| formula | system | theory | net moment [μB per atom] |
|---|---|---|---|
| AlAg2Ti | (110)-oriented film, about 8 Å thick | DFT-PBEsol | 0.31 |